Simulation summary

Compound; System; Method; Remark; Stable charge with the Fermi level at the VBM of InP [e]; Stable charge with the Fermi level at the CBM of InP [e]
an In dangling bond (backed by two P and one O) with Si in place of the In near the interface of Al2O3 on In-terminated InP(001); 0.3 Å into the InP from interface 2, the lower cation-terminated (001) face of InP against Al2O3; DFT (r2SCAN); "one site in one model; shallow levels aren't counted; the defect moves or rebonds away from this site"; 2; 1